Relaxed structures from a DFT study of a Ga vacancy near the interface of HfO2 on GaN(0001)

They can include metastable forms and reference structures, such as a clean host or a free molecule. Learned potentials proposed many of the starting structures, and made any amorphous part.

A periodic cell (Ga74H4Hf36N75O73, charge -1), relaxed in r2SCAN:
262
Lattice="11.4785 0 0 -0.4415 11.47 0 0.3635 -0.1144 23.3649" pbc="T T T"
N 6.732 0.423 0.083
N 8.959 2.611 0.088
N 5.785 3.381 0.091
N 2.577 3.98 0.109
N 4.903 6.38 0.123
N 1.848 7.029 0.129
N 10.258 7.877 0.091
N 1.002 10.261 0.097
N 0.584 1.601 0.176
N 10.995 4.729 0.15
N 7.006 8.634 0.201
N 4.173 9.349 0.206
N 8.022 5.64 0.271
N 9.343 10.936 0.313
N 3.681 0.985 0.356
Ga 4.379 4.572 0.718
Ga 0.569 8.434 0.681
Ga 8.826 9.085 0.704
Ga 2.808 10.602 0.748
Ga 8.496 0.853 0.779
Ga 10.747 2.921 0.816
Ga 7.553 3.793 0.781
Ga 1.278 5.269 0.794
Ga 9.851 6.112 0.819
Ga 5.849 10.08 0.826
Ga 5.404 1.629 0.868
Ga 2.262 2.21 0.89
Ga 6.641 6.863 0.941
Ga 3.564 7.61 0.879
Ga -0.321 11.396 0.978
N 8.493 0.774 2.745
N 4.466 4.585 2.727
N 0.538 8.404 2.688
N 8.909 9.149 2.708
N 2.75 10.682 2.744
N 5.401 1.55 2.798
N 2.293 2.268 2.826
N 10.704 3.012 2.787
N 7.6 3.823 2.755
N 1.384 5.327 2.758
N 9.805 6.111 2.774
N 3.601 7.63 2.813
N 5.849 9.989 2.785
N 6.689 6.863 2.852
N -0.35 11.429 2.873
Ga 6.737 0.285 3.422
Ga 3.632 0.99 3.407
Ga 8.931 2.544 3.408
Ga 5.821 3.341 3.389
Ga 2.717 4.067 3.404
Ga 11.115 4.811 3.41
Ga 8.052 5.594 3.421
Ga 4.909 6.345 3.428
Ga 1.816 7.116 3.39
Ga 10.253 7.908 3.369
Ga 7.159 8.683 3.391
Ga 4.078 9.435 3.388
Ga 1.006 10.149 3.417
Ga 9.336 10.925 3.404
Ga 0.533 1.759 3.466
N 5.841 3.316 5.346
N 10.257 7.901 5.336
N 7.175 8.671 5.348
N 4.076 9.43 5.342
N 6.736 0.259 5.361
N 3.636 1.011 5.355
N 0.54 1.777 5.405
N 8.94 2.54 5.37
N 2.74 4.075 5.365
N 11.139 4.829 5.37
N 8.061 5.598 5.376
N 4.946 6.37 5.398
N 1.839 7.124 5.35
N 0.987 10.174 5.365
N 9.365 10.946 5.355
Ga 0.099 -0.018 6.003
Ga 8.498 0.75 6.014
Ga 5.403 1.519 5.986
Ga 2.314 2.282 6.009
Ga 10.701 3.058 6.041
Ga 7.61 3.806 5.995
Ga 4.506 4.56 5.969
Ga 1.419 5.348 6.032
Ga 9.839 6.122 6.003
Ga 6.748 6.894 5.955
Ga 3.587 7.67 5.972
Ga 0.531 8.4 6.028
Ga 8.943 9.17 6.008
Ga 5.839 9.941 5.989
Ga 2.75 10.698 6.002
N 5.416 1.516 7.923
N 7.618 3.797 7.943
N 4.543 4.584 7.949
N 3.607 7.659 7.949
N 5.845 9.932 7.916
N 2.747 10.704 7.927
N 11.585 0.009 7.951
N 8.507 0.736 7.96
N 2.335 2.299 7.954
N 10.717 3.069 8.007
N 1.444 5.348 7.984
N 9.846 6.122 7.957
N 6.754 6.896 7.959
N 0.538 8.405 7.966
N 8.954 9.177 7.955
Ga 4.953 6.402 8.251
Ga 8.092 5.579 8.543
Ga 6.724 0.228 8.596
Ga 3.657 1.003 8.589
Ga 0.581 1.774 8.613
Ga 8.944 2.511 8.585
Ga 5.848 3.276 8.588
Ga 2.775 4.077 8.601
Ga 7.185 8.727 8.596
Ga 0.989 10.196 8.584
Ga 9.406 10.949 8.635
Ga 11.162 4.869 8.667
Ga 1.859 7.146 8.716
Ga 10.257 7.906 8.658
Ga 4.079 9.446 8.654
N 6.759 0.219 10.527
N 3.671 1.042 10.511
N 8.938 2.495 10.546
N 5.845 3.256 10.511
N 2.864 4.095 10.536
N 8.082 5.568 10.473
N 7.184 8.726 10.537
N 4.088 9.537 10.495
N 0.969 10.213 10.511
N 0.613 1.794 10.585
N 1.716 7.105 10.589
N 10.196 7.916 10.604
N 9.431 10.962 10.593
N 11.147 4.85 10.669
Ga 6.848 6.933 10.949
Ga 7.595 3.792 11.039
Ga 8.485 0.681 11.147
Ga 10.709 3.044 11.089
Ga 0.533 8.442 11.13
Ga 2.77 10.671 11.105
Ga 5.438 1.456 11.21
Ga 2.416 2.307 11.154
Ga 1.542 5.352 11.15
Ga 5.745 9.913 11.21
Ga 11.635 -0.01 11.254
Ga 4.6 4.513 11.326
Ga 9.78 6.145 11.291
Ga 8.931 9.199 11.341
N 5.082 6.397 11.471
O 6.162 6.635 12.712
O 10.597 2.811 12.94
O 7.52 3.656 12.896
H 8.81 9.292 12.888
O 2.476 11.051 12.885
O 5.448 1.14 13.028
O 2.08 5.258 12.991
O 9.177 6.293 13.035
O 0.497 8.619 13.027
O 0.323 0.077 13.132
O 8.33 0.608 13.066
O 2.503 2.395 13.06
O 4.807 3.982 13.116
O 5.689 9.874 13.075
O 3.149 8.184 13.551
Hf 8.813 2.443 13.895
Hf 1.532 7.067 13.86
Hf 0.69 1.907 13.987
Hf 6.419 4.955 14.148
Hf 3.9 0.806 14.194
Hf 4.972 8.001 14.155
Hf 1.234 10.139 14.32
Hf 3.283 4.315 14.393
Hf 6.782 11.055 14.491
O 4.663 6.011 14.552
O 11.373 5.948 14.689
O 8.848 4.119 15.026
Hf 9.382 6.195 14.978
O 6.684 8.993 14.991
O 1.854 0.81 15.182
O 1.446 3.397 15.227
O 3.05 10.476 15.224
O 10.416 1.847 15.355
O 7.7 1.746 15.5
O 3.96 2.48 15.512
O 2.359 5.917 15.459
O 7.341 6.307 15.489
O 1.321 8.241 15.548
O 5.562 0.34 15.577
O 5.948 4.072 15.837
O 11.284 10.182 15.764
O 8.464 10.732 15.823
O 9.626 7.942 16.203
O 4.248 8.364 16.16
Hf 0.638 4.952 16.321
Hf 10.645 0.17 16.646
Hf 7.767 8.884 16.624
Hf 5.981 2.176 16.723
O 9.877 5.256 16.844
Hf 9.3 3.135 16.877
Hf 4.167 10.361 16.886
Hf 2.919 7.135 17.014
Hf 2.483 2.177 17.054
Hf -0.066 8.583 17.132
O 6.191 10.128 17.205
O 4.614 5.86 17.31
O 2.391 4.32 17.364
Hf 6.647 5.467 17.424
O 0.779 1.208 17.541
O 7.493 3.437 17.598
O 11.302 3.625 17.617
O 0.618 6.564 17.567
O 3.516 0.491 17.747
O 6.907 7.488 17.884
O 2.007 8.892 17.891
O 9.74 1.434 18.021
O 4.382 2.799 18.151
O 10.602 10.206 18.169
O 6.103 0.911 18.374
O 8.186 9.577 18.668
Hf 3.793 4.716 18.785
Hf 10.346 5.6 18.839
O 8.366 5.761 18.838
O 4.389 9.85 18.899
O 3.028 6.709 19.086
O 10.293 7.639 19.134
Hf 11.471 2.258 19.184
O 5.837 4.843 19.238
Hf 6.369 10.555 19.191
O 2.044 2.727 19.339
Hf 4.31 1.116 19.64
O 10.033 3.719 19.658
Hf 7.942 7.588 19.686
Hf 2.818 8.922 19.727
Hf 9.633 10.471 19.942
O 11.375 0.564 20.31
O 8.355 0.17 20.436
O 6.437 8.899 20.427
O 2.331 10.724 20.369
O 5.537 2.497 20.707
O 5.705 0.049 20.776
O 1.318 5.114 20.763
O 1.32 7.882 20.85
O 3.875 4.693 20.944
O 9.016 8.767 21.031
Hf 6.138 4.407 21.142
O 10.037 5.898 21.084
O 3.99 7.917 21.131
O 6.891 6.45 21.171
O 11.169 9.859 21.222
O 2.947 1.492 21.326
O 11.629 2.835 21.305
O 7.915 3.415 21.278
Hf 10.81 7.826 21.294
Hf 2.09 3.336 21.431
Hf 2.622 6.424 21.407
Hf 7.089 1.339 21.498
Hf 1.421 -0.048 21.608
Hf 9.969 3.93 21.679
Hf 5.784 8.008 22.044
H 8.275 5.762 22.644
H 3.995 0.979 22.703
H 9.803 10.827 22.665

A periodic cell (Ga74H4Hf36N75O73, charge +1), relaxed in r2SCAN:
262
Lattice="11.4785 0 0 -0.4415 11.47 0 0.3635 -0.1144 23.3649" pbc="T T T"
N 6.733 0.43 0.072
N 0.587 1.624 0.129
N 8.922 2.611 0.056
N 5.771 3.403 0.063
N 2.562 4.003 0.143
N 4.893 6.391 0.126
N 10.273 7.876 0.082
N 0.998 10.272 0.098
N 10.971 4.735 0.154
N 1.857 7.048 0.175
N 7.02 8.634 0.196
N 4.177 9.356 0.196
N 3.662 1.004 0.301
N 8.02 5.642 0.257
N 9.34 10.943 0.304
Ga 4.366 4.582 0.725
Ga 0.567 8.449 0.694
Ga 8.839 9.084 0.694
Ga 2.805 10.613 0.723
Ga 8.49 0.857 0.783
Ga 5.393 1.641 0.835
Ga 10.71 2.926 0.784
Ga 7.539 3.801 0.774
Ga 1.253 5.286 0.815
Ga 9.84 6.122 0.824
Ga 5.859 10.089 0.816
Ga 2.253 2.223 0.891
Ga 6.65 6.862 0.943
Ga 3.568 7.627 0.903
Ga -0.326 11.411 0.957
N 8.48 0.774 2.745
N 7.578 3.825 2.748
N 4.45 4.579 2.717
N 0.523 8.405 2.697
N 8.9 9.145 2.705
N 2.74 10.687 2.719
N 5.384 1.551 2.771
N 2.275 2.261 2.82
N 10.68 3.008 2.769
N 1.36 5.326 2.772
N 9.782 6.112 2.782
N 6.681 6.864 2.843
N 3.593 7.633 2.825
N 5.85 9.989 2.77
N -0.365 11.43 2.855
Ga 6.719 0.288 3.408
Ga 3.621 0.987 3.391
Ga 0.508 1.757 3.448
Ga 8.907 2.546 3.4
Ga 5.801 3.338 3.385
Ga 2.702 4.063 3.391
Ga 11.087 4.805 3.401
Ga 8.028 5.593 3.428
Ga 4.906 6.334 3.407
Ga 1.801 7.115 3.383
Ga 10.237 7.907 3.372
Ga 7.149 8.678 3.392
Ga 4.077 9.448 3.359
Ga 0.995 10.153 3.395
Ga 9.322 10.921 3.392
N 3.618 0.994 5.343
N 5.809 3.315 5.344
N 4.075 9.441 5.302
N 6.714 0.258 5.354
N 0.504 1.76 5.391
N 8.902 2.54 5.369
N 2.715 4.056 5.353
N 11.102 4.819 5.372
N 8.022 5.594 5.389
N 4.934 6.345 5.351
N 1.827 7.109 5.351
N 10.235 7.89 5.354
N 7.151 8.652 5.358
N 0.967 10.156 5.356
N 9.337 10.929 5.352
Ga 3.62 7.665 5.886
Ga 8.475 0.744 5.996
Ga 5.381 1.522 5.974
Ga 2.287 2.258 5.971
Ga 10.665 3.041 6.016
Ga 7.569 3.805 6.002
Ga 4.476 4.571 5.978
Ga 1.394 5.319 5.986
Ga 9.793 6.11 5.995
Ga 6.689 6.878 5.987
Ga 0.516 8.384 5.997
Ga 8.911 9.155 6.009
Ga 5.827 9.937 5.975
Ga 2.739 10.675 5.971
Ga 11.109 11.43 5.977
N 3.65 7.696 7.801
N 5.389 1.519 7.922
N 2.285 2.235 7.916
N 4.469 4.587 7.937
N 5.845 9.93 7.916
N 2.724 10.657 7.905
N 11.112 11.425 7.935
N 8.488 0.731 7.952
N 10.673 3.047 7.991
N 7.559 3.803 7.97
N 1.41 5.31 7.979
N 9.782 6.106 7.968
N 6.674 6.88 7.989
N 0.536 8.353 8.002
N 8.931 9.146 7.98
Ga 1.958 7.127 8.426
Ga 3.63 0.956 8.53
Ga 4.87 6.407 8.476
Ga 6.706 0.229 8.571
Ga 0.527 1.731 8.56
Ga 8.889 2.512 8.569
Ga 5.765 3.304 8.586
Ga 2.739 3.984 8.577
Ga 11.103 4.846 8.6
Ga 8.006 5.595 8.564
Ga 10.233 7.868 8.634
Ga 7.145 8.68 8.6
Ga 4.082 9.426 8.614
Ga 0.974 10.172 8.56
Ga 9.368 10.934 8.618
N 2.701 6.491 10.222
N 3.898 6.201 10.329
N 3.655 0.897 10.44
N 6.725 0.224 10.508
N 0.509 1.732 10.527
N 8.871 2.513 10.539
N 5.711 3.331 10.539
N 2.715 3.812 10.522
N 8.001 5.579 10.516
N 4.09 9.392 10.486
N 0.951 10.194 10.511
N 11.103 4.864 10.618
N 10.193 7.848 10.624
N 7.164 8.718 10.562
N 9.389 10.958 10.596
Ga 7.492 3.779 11.043
Ga 5.378 1.465 11.131
Ga 2.335 2.066 11.095
Ga 10.657 3.018 11.058
Ga 1.465 5.099 11.129
Ga 2.799 10.569 11.108
Ga 8.434 0.701 11.161
Ga 5.715 9.935 11.223
Ga 11.573 0.016 11.287
Ga 9.742 6.071 11.342
Ga 7.079 7.02 11.303
Ga 0.21 8.71 11.314
Ga 8.868 9.252 11.341
Ga 4.314 4.372 11.47
O 1.908 5.458 12.802
O 6.176 6.831 12.819
O 5.405 1.278 12.939
O 2.496 2.09 12.941
O 10.611 2.816 12.912
O 7.481 3.669 12.888
H 8.886 9.243 12.895
O 2.547 10.908 12.891
O 0.35 0.033 13.139
O 8.343 0.644 13.08
O 9 6.28 13.051
O 0.513 8.576 13.076
O 5.74 9.954 13.087
O 4.72 4.305 13.275
O 3.21 8.147 13.477
Hf 8.826 2.492 13.895
Hf 1.623 7.034 13.896
Hf 0.75 1.939 13.957
Hf 3.933 0.817 14.092
Hf 6.615 5.181 14.076
Hf 5.025 8.136 14.179
Hf 1.303 10.142 14.409
Hf 6.922 11.038 14.575
O 11.408 5.965 14.664
O 4.956 6.236 14.793
O 1.535 3.422 15.049
O 8.78 4.193 14.987
Hf 9.463 6.24 15.034
O 6.769 8.997 14.993
O 1.896 0.807 15.205
O 3.134 10.507 15.237
Hf 3.894 4.511 15.27
O 10.43 1.889 15.351
O 5.685 0.324 15.534
O 2.443 5.971 15.472
O 7.792 1.775 15.557
O 4.115 2.368 15.581
O 1.384 8.29 15.611
O 5.947 4.11 15.733
O 7.471 6.391 15.66
O 11.322 10.21 15.8
O 8.526 10.685 15.864
Hf 0.706 4.857 16.214
O 9.681 7.941 16.25
O 4.25 8.41 16.25
Hf 10.635 0.18 16.649
Hf 6.045 2.131 16.73
Hf 7.749 8.72 16.686
O 9.964 5.227 16.777
Hf 9.31 3.141 16.867
Hf 4.285 10.392 16.894
Hf 2.52 1.979 16.974
O 2.541 4.106 17.105
Hf 2.868 7.202 17.079
O 4.476 5.616 17.161
Hf -0.028 8.609 17.195
O 6.294 10.094 17.21
O 11.353 3.588 17.534
Hf 6.614 5.467 17.468
O 0.709 6.473 17.503
O 0.816 1.191 17.609
O 7.47 3.483 17.576
O 3.509 0.384 17.799
O 9.75 1.484 18.01
O 6.758 7.467 18.002
O 1.949 8.869 18.017
O 4.353 2.683 18.215
O 10.608 10.246 18.166
O 6.125 0.835 18.311
O 8.424 5.84 18.696
O 8.245 9.465 18.686
Hf 3.666 4.57 18.826
Hf 10.422 5.654 18.751
O 4.452 9.853 18.907
O 3.051 6.609 19.061
O 10.534 7.673 19.092
Hf 11.494 2.33 19.184
O 5.731 4.846 19.237
Hf 6.452 10.496 19.209
O 1.925 3.209 19.39
O 10.057 3.805 19.585
Hf 4.375 1.006 19.678
Hf 7.955 7.534 19.775
Hf 2.879 8.945 19.793
Hf 9.697 10.455 19.943
O 11.449 0.576 20.272
O 8.422 0.153 20.408
O 6.501 8.891 20.485
O 2.494 10.741 20.491
O 5.577 2.441 20.712
O 5.811 0.013 20.778
O 1.429 7.933 20.906
O 3.816 4.657 20.982
O 1.199 5.253 21.049
O 9.925 5.978 20.992
O 9.102 8.726 21.013
O 2.863 1.589 21.145
O 4.056 7.889 21.096
O 7.915 3.441 21.231
Hf 6.089 4.37 21.152
O 6.878 6.403 21.177
O 11.233 9.857 21.198
O 11.527 2.847 21.294
Hf 10.905 7.8 21.284
Hf 7.169 1.335 21.496
Hf 1.979 3.4 21.517
Hf 2.676 6.429 21.494
Hf 1.448 -0.024 21.598
Hf 9.927 4.005 21.631
Hf 5.795 7.999 22.084
H 8.253 5.772 22.634
H 3.994 1.009 22.651
H 9.787 10.844 22.655

A periodic cell (Ga74H4Hf36N75O73, charge +1), relaxed in r2SCAN:
262
Lattice="11.4785 0 0 -0.4415 11.47 0 0.3635 -0.1144 23.3649" pbc="T T T"
N 6.723 0.401 0.085
N 8.956 2.586 0.072
N 5.789 3.341 0.08
N 2.573 3.957 0.112
N 10.992 4.713 0.144
N 4.905 6.356 0.111
N 1.842 7.012 0.129
N 10.255 7.864 0.099
N 1 10.24 0.112
N 0.57 1.569 0.182
N 7.003 8.622 0.207
N 4.171 9.329 0.222
N 8.022 5.619 0.262
N 9.334 10.91 0.329
N 3.674 0.956 0.374
Ga 4.382 4.542 0.701
Ga 0.565 8.416 0.689
Ga 8.818 9.063 0.715
Ga 8.488 0.83 0.772
Ga 10.739 2.898 0.802
Ga 7.555 3.768 0.767
Ga 1.274 5.25 0.789
Ga 9.848 6.095 0.814
Ga 5.846 10.063 0.839
Ga 2.802 10.574 0.759
Ga 5.399 1.599 0.875
Ga 2.251 2.183 0.885
Ga 6.639 6.843 0.927
Ga 3.566 7.583 0.872
Ga -0.334 11.366 0.986
N 8.478 0.743 2.748
N 7.589 3.793 2.748
N 4.457 4.545 2.711
N 0.526 8.373 2.708
N 8.892 9.117 2.724
N 5.389 1.514 2.811
N 2.278 2.237 2.83
N 10.69 2.986 2.782
N 1.373 5.3 2.762
N 9.793 6.083 2.775
N 6.682 6.833 2.839
N 3.591 7.596 2.814
N 5.836 9.952 2.805
N 2.738 10.645 2.767
N -0.367 11.398 2.888
Ga 6.726 0.251 3.421
Ga 3.617 0.958 3.398
Ga 8.917 2.514 3.398
Ga 5.812 3.311 3.381
Ga 2.711 4.038 3.391
Ga 11.099 4.782 3.398
Ga 8.037 5.564 3.412
Ga 4.907 6.304 3.398
Ga 1.81 7.086 3.386
Ga 10.235 7.876 3.369
Ga 7.143 8.641 3.399
Ga 4.067 9.394 3.391
Ga 0.988 10.122 3.415
Ga 9.315 10.894 3.404
Ga 0.514 1.733 3.455
N 5.826 3.278 5.344
N 6.717 0.211 5.373
N 3.611 0.966 5.362
N 0.511 1.747 5.404
N 8.921 2.501 5.371
N 2.725 4.044 5.367
N 11.114 4.799 5.375
N 8.038 5.564 5.37
N 4.94 6.315 5.351
N 1.834 7.094 5.374
N 10.231 7.867 5.352
N 7.146 8.62 5.371
N 4.056 9.374 5.378
N 0.957 10.145 5.384
N 9.332 10.905 5.367
Ga 8.475 0.718 6.012
Ga 5.386 1.484 5.958
Ga 2.288 2.25 5.979
Ga 10.674 3.028 6.03
Ga 7.597 3.776 5.981
Ga 4.503 4.542 5.976
Ga 1.395 5.308 5.993
Ga 9.801 6.084 5.998
Ga 6.701 6.833 5.985
Ga 3.623 7.573 5.958
Ga 0.503 8.367 5.997
Ga 8.907 9.129 6.014
Ga 5.828 9.896 5.975
Ga 2.723 10.657 5.971
Ga 11.094 11.428 5.989
N 11.527 -0.014 7.948
N 5.392 1.449 7.903
N 2.296 2.254 7.935
N 7.612 3.764 7.934
N 4.528 4.528 7.923
N 6.716 6.827 7.948
N 8.464 0.699 7.974
N 10.691 3.05 8.013
N 1.417 5.334 7.997
N 9.811 6.087 7.968
N 3.657 7.54 7.964
N 0.506 8.374 7.981
N 8.904 9.134 7.983
N 5.8 9.871 7.963
N 2.714 10.643 7.957
Ga 4.032 9.347 8.426
Ga 3.631 0.983 8.537
Ga 5.844 3.221 8.518
Ga 2.767 4.032 8.537
Ga 1.868 7.132 8.497
Ga 6.692 0.183 8.591
Ga 0.541 1.75 8.603
Ga 8.917 2.479 8.586
Ga 8.047 5.55 8.567
Ga 10.206 7.859 8.646
Ga 7.139 8.611 8.606
Ga 0.914 10.188 8.561
Ga 9.349 10.912 8.647
Ga 11.126 4.848 8.653
Ga 5.002 6.256 8.681
N 5.86 3.172 10.44
N 6.646 0.096 10.539
N 3.636 0.968 10.464
N 2.849 4.084 10.473
N 8.028 5.536 10.514
N 7.055 8.571 10.547
N 0.831 10.273 10.488
N 0.58 1.805 10.573
N 8.929 2.452 10.556
N 2.04 7.411 10.629
N 10.202 7.871 10.609
N 3.686 9.099 10.641
N 9.331 10.906 10.614
N 11.202 4.933 10.671
N 3.336 7.853 10.839
Ga 7.58 3.74 11.046
Ga 2.394 2.296 11.142
Ga 10.706 3.077 11.09
Ga 4.654 4.553 11.051
Ga 6.591 6.756 11.052
Ga 2.562 10.742 11.103
Ga 8.402 0.64 11.189
Ga 5.391 1.439 11.184
Ga 1.6 5.347 11.16
Ga 0.42 8.561 11.164
Ga 11.503 0.045 11.284
Ga 9.712 6.12 11.336
Ga 8.838 9.117 11.344
Ga 5.768 9.809 11.293
O 10.592 2.846 12.93
O 7.505 3.67 12.904
O 4.808 4.275 12.885
O 2.087 5.347 12.946
O 6.263 6.872 12.858
H 8.751 9.201 12.886
O 2.484 11.037 12.874
O 5.359 1.286 12.98
O 2.5 2.421 13.014
O 0.533 8.642 13.01
O 0.309 0.118 13.131
O 8.281 0.624 13.096
O 9.173 6.242 13.08
O 5.537 9.891 13.081
O 3.21 8.097 13.468
Hf 8.81 2.488 13.916
Hf 1.543 7.104 13.93
Hf 0.688 1.966 14.004
Hf 6.476 5.135 14.065
Hf 3.905 0.846 14.192
Hf 5.033 8.049 14.178
Hf 3.379 4.389 14.34
Hf 1.234 10.194 14.374
O 4.698 6.031 14.608
O 11.406 5.973 14.698
Hf 6.874 11.127 14.668
Hf 9.425 6.208 15.031
O 6.751 9.067 14.959
O 1.873 0.828 15.145
O 8.888 4.133 15.053
O 1.495 3.443 15.195
O 3.068 10.487 15.204
O 10.448 1.876 15.364
O 3.975 2.565 15.45
O 7.747 1.718 15.527
O 2.402 5.931 15.453
O 7.398 6.388 15.544
O 5.552 0.42 15.553
O 1.36 8.296 15.555
O 6.029 4.116 15.735
O 11.304 10.2 15.8
O 8.527 10.745 15.86
O 9.661 7.963 16.232
O 4.279 8.405 16.177
Hf 0.68 4.965 16.335
Hf 7.783 8.848 16.632
Hf 10.69 0.201 16.685
Hf 5.985 2.256 16.705
Hf 9.339 3.161 16.915
O 9.939 5.264 16.862
Hf 4.195 10.417 16.878
Hf 2.511 2.238 17.049
Hf 2.958 7.162 17.024
O 6.238 10.207 17.138
Hf -0.038 8.609 17.199
O 4.633 5.865 17.298
O 2.4 4.359 17.392
Hf 6.656 5.49 17.406
O 0.827 1.226 17.537
O 7.504 3.476 17.585
O 11.364 3.616 17.608
O 0.661 6.593 17.558
O 3.537 0.543 17.713
O 6.873 7.524 17.901
O 2.015 8.915 17.904
O 9.779 1.461 18.047
O 4.426 2.863 18.091
O 10.622 10.24 18.201
O 6.096 0.939 18.346
O 8.193 9.592 18.657
Hf 3.814 4.756 18.801
O 8.406 5.821 18.814
Hf 10.388 5.644 18.861
O 4.419 9.862 18.862
O 3.073 6.747 19.079
O 10.366 7.682 19.132
Hf 11.522 2.276 19.191
O 5.861 4.887 19.241
Hf 6.379 10.598 19.17
O 2.149 2.686 19.322
Hf 4.306 1.176 19.624
O 10.061 3.734 19.635
Hf 7.929 7.619 19.693
Hf 2.844 8.964 19.732
Hf 9.629 10.502 19.958
O 11.387 0.588 20.319
O 8.346 0.196 20.431
O 6.437 8.944 20.435
O 2.333 10.757 20.358
O 5.697 0.087 20.75
O 5.539 2.537 20.682
O 1.374 5.117 20.681
O 1.33 7.909 20.842
O 3.904 4.722 20.961
O 9.021 8.777 21.023
Hf 6.153 4.441 21.141
O 10.079 5.907 21.074
O 3.993 7.94 21.137
O 6.905 6.481 21.169
O 11.159 9.888 21.248
O 11.68 2.87 21.288
O 7.927 3.439 21.271
Hf 10.821 7.856 21.302
O 2.96 1.503 21.361
Hf 2.147 3.357 21.428
Hf 2.621 6.454 21.398
Hf 7.074 1.364 21.504
Hf 1.426 -0.028 21.622
Hf 9.985 3.933 21.663
Hf 5.79 8.028 22.042
H 8.282 5.745 22.636
H 3.994 0.945 22.72
H 9.807 10.79 22.682
